DFT results

Crystal, Space group, System, Functional, Remark, Result
an extra Mo atom in fluorosilicate glass (SiOF) with 7% F, -, "charge +2, Fermi level at mid-gap, mean over cells' lowest sites", PBEsol on r2SCAN geometries, not checked against measurements; the glass is a bond-switching model, insertion energy relative to bulk Mo 6.40 eV; solution energy relative to a free Mo atom -0.72 eV
Si dangling bond (backed by two Ge and one Si) with added H near the interface of HfO2/SiO2 on Si0.75Ge0.25(001) strained to Si, -, "0.6 Å deep in Si0.75Ge0.25 from interface 4, the bottom (001) face of Si0.75Ge0.25 in contact with SiO2", DFT-HSE06, one site in one model; a lower structure may be missing; this method missed its lab check, binding energy (positive if bound) relative to interstitial H 6.6 Å into the Si0.75Ge0.25 (Fermi level at the VBM of Si0.75Ge0.25) 2.12 eV; binding energy (positive if bound) relative to interstitial H 6.6 Å into the Si0.75Ge0.25 (Fermi level at mid-gap of Si0.75Ge0.25) 2.58 eV; binding energy (positive if bound) relative to interstitial H 6.6 Å into the Si0.75Ge0.25 (Fermi level at the CBM of Si0.75Ge0.25) 1.79 eV
"acetylacetone (enol) adsorbed on Si(100)-(2×1), with one OH and one H on each dimer, and every OH on the same side of the row", -, "coverage 0.85 per nm², reacted: 1 of its O on 1 Si, 1 of its C on 1 Si, inserted into a surface bond, and in the surface 1 Si-Si bond opened", HSE06-D3//r2SCAN+rVV10, not checked against measurements; other products may be lower, "adsorption energy with surface reaction, referenced to the gas-phase molecule (exothermic negative) -1.25 eV"
SiCl3CH2CHCH2 adsorbed on Co/Si-terminated CoSi(100), -, -, optB88-vdW//rev-vdW-DF2, "the same calculation in rev-vdW-DF2 missed its lab check; an adsorbed state has a lower form, perhaps behind a barrier", "adsorption energy (negative values indicate binding) -1.63 eV; formation energy (gas-phase reference states: CH4, SiH4, HCl, H2) -1.32 eV"
"α-Al2O3(0001), hydroxylated, 15.3 bridging OH groups/nm²", -, "reaction O-H* + O-AlMe2* → (O)2AlMe* + CH4 (later ligand exchange; following O-H* + AlMe3 → O-AlMe2* + CH4; the grafted Al is bonded to one O and one OH of the surface), in-plane supercell area 1.37 nm²", ωB97M-V//r2SCAN+rVV10, r2SCAN+rVV10 missed its lab check on barriers, "forward reaction barrier, Ea,fwd 0.88 eV; activation energy of the reverse reaction starting from the adsorbed products 2.08 eV"
Ni, Fm-3m, Hf on Ni's site, RPBE, this method missed its lab check, "defect relaxation volume 9.4 Å³; dE_f/dε for biaxial strain in the (111) plane, tension positive -149 meV/%; slope of defect formation energy vs. axial tensile strain, uniaxial stress in the [100] direction -30 meV/%"
InGaZnO4, P2/m, "vacancy of Ga, Ga and Zn ordered in rows, charge 0, spin 1/2, about C1 symmetry, nucleus: Ga with 4 O at 1.78 to 1.89 Å, 4.01 Å from the atom with the most spin", DD-PBE0 on HSE06 geometries, the state is in doubt, e²qQ/h for ⁶⁹Ga -24.1 MHz; Voronoi spin population of the atom 0.000 electrons
α-cristobalite SiO2(101) slab terminated by 4.9 single Si–OH groups per nm² of surface, -, "etch step (*O)3SnF + HF(g) → (*O)2SnF2···*OH (HF adding across the Sn-O back bond; Sn in place of the reacting Si atom), A_cell = 1.63 nm²", r2SCAN+rVV10, "this method missed its lab check on barriers; a lower adsorbed state, with the proton already passed, may exist", activation energy from the adsorbed state 0.30 eV
"otherwise clean Si(001)-2×1, with one Ge atom in the nearest like top site that isn't bonded to the site", -, "reaction Cl* + H* → HCl(g) (recombinative desorption) at the two atoms of one dimer (Si-Cl and Si-H), 2.36 nm² cell", r2SCAN+rVV10, not checked against measurements, "overall reaction energy, products separated 2.90 eV"
zinc-blende BP, F-43m, "interstitial F, with the pure elements as reservoirs", rev-vdW-DF2 with HSE06 band edges, a lower state may be missing; not checked against measurements, defect formation energy with EF halfway between the VBM and CBM 1.54 eV; q minimizing the formation energy E_f(q) at EF = Eg/2 above the VBM 1 e
As + Zr system (two neutral atoms in free space), -, "spin treatment: unrestricted, state: lowest found", scalar-relativistic r2SCAN, -, expectation value of S² at a separation of 2.2 Å 0.76
amorphous Si3N4 with 4.3×10¹⁴ cm⁻² NH2 and 4.3×10¹⁴ cm⁻² NH, -, "reaction [CHO2]* + MoO2Cl2 → Cl* + [CHO2]MoO2Cl at a full inhibitor layer of HCOOH (bound by HCOOH + NH2* → CHO2* + NH3; 4.3 per nm²), surface cell area 1.16 nm², p = 10 Pa", transition-state theory on HSE06-D3(BJ)//r2SCAN+rVV10, "not checked against measurements; from a constrained structure, not a true saddle; its edge-sharing tetrahedra may be unusually reactive; one patch of a glass that a learned potential made; the slab has a lower form; with estimated vibrations", Arrhenius activation energy for reaction from the adsorbed state (400 °C) 0.64 eV; log10[k(400 °C)/s⁻¹] for the adsorbed precursor state reacting 8.5; log10 of the reaction probability per impingement at T = 400 °C -2.7